| crystal | symmetry | system | functional | remark | result |
|---|---|---|---|---|---|
| isolated slab with 6 metal-atom layers built from bulk non-polar Pbcn Hf<sub>0.5</sub>Zr<sub>0.5</sub>O<sub>2</sub> in the (100) orientation | - | bare slab biaxially strained by +1.5%, Hf and Zr on alternating cation planes, indices based on a 4.9 × 5.7 × 5.2 Å unit cell | PBEsol on r2SCAN+rVV10 geometries | not checked against measurements | surface energy (mean of both faces, relative to the equally strained crystal) 1.73 J m-2; energy with respect to strain-free monoclinic bulk (P21/c) 702.8 meV per cation; energy of the bulk counterpart under the same strain above the strain-free bulk P21/c phase 153.8 meV per cation; absolute vacuum-level difference between the two surfaces 0.00 eV |
| slab model of the monoclinic ZrO<sub>2</sub> (001) surface (P21/c, free-standing, 6 cation layers) | - | bare 2×1 slab | LDA on r2SCAN+rVV10 geometries | not checked against measurements | surface energy (mean of both faces) 1.78 J m-2; E − E(bulk monoclinic P21/c) 496.3 meV per cation; absolute vacuum-level difference between the two surfaces 0.00 eV |
| freestanding (011)-oriented HfO<sub>2</sub> thin film 8 cation layers thick, cut from the ferroelectric orthorhombic Pca2_1 phase | - | P along c, 1 F⁻ added to the P+ surface and 1 H⁺ to the P− surface per 37 Å² | one-shot HSE06 on r2SCAN+rVV10 orbitals and geometries | not checked against measurements | surface energy (mean of both faces, relative to the crystal and free HF at 0 K) 1.01 J m-2; formation energy relative to monoclinic P21/c bulk and gas-phase HF at 0 K 363.4 meV per cation; bulk energy difference ΔE, parent phase minus monoclinic (P21/c) phase 71.9 meV per cation |
| WAl5 | P6322 | (10-12) surface, outer planes as cut: Al2/Al2/Al2/AlW at depths of 0.0/0.5/1.0/1.5 Å | rev-vdW-DF2 | not checked against measurements | surface energy (at mid-range chemical potentials) 1.68 J m-2; surface energy (Al-poor limit) 1.74 J m-2; surface energy (Al-rich limit) 1.63 J m-2 |
| free-standing (100) film of 4 cation layers cut from body-centred tetragonal (P42/mnm) ZnO | - | indices defined for lattice constants 5.5, 5.5, 3.3 Å, nothing adsorbed | one-shot HSE06 on r2SCAN+rVV10 orbitals and geometries | not checked against measurements | surface energy (mean of both faces) 0.67 J m-2; energy relative to bulk wurtzite (P63mc) 237.4 meV per cation; energy of the crystal that it was cut from relative to the bulk wurtzite (P63mc) phase 50.7 meV per cation |
| isolated slab of 6 cation layers cleaved from bulk rutile GeO<sub>2</sub> (P42/mnm) along the (101) plane | - | (2×1) cell, 1 H<sub>2</sub>O(ads)/46 Å² on each side | LDA on r2SCAN+rVV10 geometries | the same calculation in r2SCAN+rVV10 missed its lab check | surface energy (mean of both faces, relative to the crystal and free H2O at 0 K) 1.25 J m-2; average adsorption energy E<sub>ads</sub> per H<sub>2</sub>O molecule, referenced to the clean slab (negative if favourable) -2.004 eV |
| ZrSi2 | Cmcm | (011) surface, outer planes as cut: Si2/Zr/Si/Si at depths of 0.0/0.5/0.7/1.1 Å, axes: 3.7 × 14.8 × 3.7 Å | rev-vdW-DF2 | not checked against measurements; the surface reconstructs far from this termination | surface energy (at mid-range chemical potentials) 1.73 J m-2; surface energy (Si-poor limit) 1.75 J m-2; surface energy (Si-rich limit) 1.72 J m-2 |
| isolated slab of 10 cation layers cleaved from bulk brookite TiO<sub>2</sub> parallel to (100) | - | indices defined for lattice constants 9.2, 5.4, 5.1 Å, nothing adsorbed | PBEsol on r2SCAN+rVV10 geometries | not checked against measurements | surface energy (mean of both faces) 1.01 J m-2; absolute vacuum-level difference between the two surfaces 0.02 eV |
| isolated AlN(10-10) slab of 6 cation planes built from the P6_3mc wurtzite phase | - | (2×1) cell, 4 H<sub>2</sub>O(ads)/31 Å² on each side | LDA on r2SCAN+rVV10 geometries | the same calculation in r2SCAN+rVV10 missed its lab check | surface energy (mean of both faces, relative to the crystal and free H2O at 0 K) -2.82 J m-2; average adsorption energy E<sub>ads</sub> per H<sub>2</sub>O molecule, referenced to the clean slab (negative if favourable) -2.542 eV |
| free-standing (01-11) film of 6 cation layers cut from hexagonal (P-3m1) La2O3 | - | hkl for a 3.9 × 3.9 × 6.1 Å cell, 2×1 in-plane cell, +3 HCl per face per 55 Å² | r2SCAN on r2SCAN+rVV10 geometries | not checked against measurements | surface energy (mean of both faces, relative to the crystal and free HCl at 0 K) -0.86 J m-2; energy relative to the bulk hexagonal (P-3m1) phase and free HCl at 0 K -245.4 meV per cation; average adsorption energy E<sub>ads</sub> per HCl molecule, referenced to the clean slab (negative if favourable) -1.837 eV |
| a free-standing (101) film of 6 cation layers cut from rutile (P42/mnm) SnO2 | - | with 1 HCl taken up on each face per 27 Å² cell | one-shot HSE06 on r2SCAN+rVV10 orbitals and geometries | not checked against measurements | surface energy (mean of both faces, relative to the crystal and free HCl at 0 K) 0.48 J m-2; E − E(bulk P42/mnm rutile + free HCl) at 0 K 135.5 meV per cation; average adsorption energy E<sub>ads</sub> per HCl molecule, referenced to the clean slab (negative if favourable) -1.970 eV |
| MoSi<sub>2</sub> | - | (4 3 -1) face, C11b structure, unreconstructed, vicinal to (110), lowest-energy edge termination in PBEsol at midway chemical potentials, whose least coordinated atom is Si with 5 neighbours, stoichiometric | LDA on rescaled PBEsol geometries | not checked against measurements | surface energy 2.62 J m-2 |
| RhAl | Pm-3m, no. 221 | (2 1 1) surface | RPBE//rev-vdW-DF2 | not checked against measurements | surface energy 1.87 J m-2 |
| Ni<sub>2</sub>Al<sub>3</sub> | P-3m1, no. 164 | (10-10) surface, outer planes as cut: Al/AlNi/AlNi/Al at depths of 0.0/1.2/2.3/3.5 Å, axes: 4.0 × 4.0 × 4.9 Å | r2SCAN+rVV10//rev-vdW-DF2 | not checked against measurements | surface energy (at mid-range chemical potentials) 1.86 J m-2 |
| unsupported (001) nanosheet of 5 cation layers taken from the θ polymorph of Al<sub>2</sub>O<sub>3</sub> (C2/m) | - | indices defined for lattice constants 11.8, 2.9, 5.6 Å, nothing adsorbed | r2SCAN on r2SCAN+rVV10 geometries | not checked against measurements | surface energy (mean of both faces) 2.12 J m-2; energy relative to the bulk α (corundum, R-3c) phase 507.5 meV per cation; energy of the crystal that it was cut from relative to the bulk α (corundum, R-3c) phase 54.6 meV per cation; absolute vacuum-level difference between the two surfaces 0.34 eV |
| NiSi<sub>2</sub> | Fm-3m, no. 225 | (1 1 1) surface, outer planes as cut: Si/Si/Ni/Si at depths of 0.0/1.6/2.4/3.1 Å | RPBE//rev-vdW-DF2 | not checked against measurements | surface energy (at mid-range chemical potentials) 1.23 J m-2 |